Formula	Space group	Case	Method	Work of adhesion to Cu(001) by a learned potential, on a structure that it relaxed and DFT didn't [J/m²]	Wetting ratio with Cu(001) by a learned potential, on a structure that it relaxed and DFT didn't	Energy of the interface with Cu(001) by a learned potential, on a structure that it relaxed and DFT didn't [J/m²]
orthorhombic Pd4P	Cmmm, no. 65	partner: Cu(001), face: (0 1 0)	a learned potential, on a structure that it relaxed and DFT didn't	3.61	0.95	-0.01